{"compound": "WMoGeSi3", "space_group": "P4mm, #99", "method": "PET-OMat-S (machine-learned potential)", "mean atomic volume [A^3/atom]": 14.0}